First-principles data

At the r2SCAN with HSE06 band edges level, Li at an interstitial site in anosovite-type tantalum(V) nitride (reservoirs: phases into which the host would decompose) shows an E_form (EF at midgap) of -0.21 eV.
At the r2SCAN with HSE06 band edges level, a N self-interstitial in ZnBa2N2 (I4/mmm) shows a zero-phonon line energy E_ZPL for capture of a hole by the defect with charge -1 of 0.78 eV, a relaxation energy for hole capture in charge state -1 of 0.38 eV, an average phonon energy for hole capture in charge state -1 of 79 meV and a classical activation barrier to radiationless hole capture at a centre of charge -1 of 0.10 eV.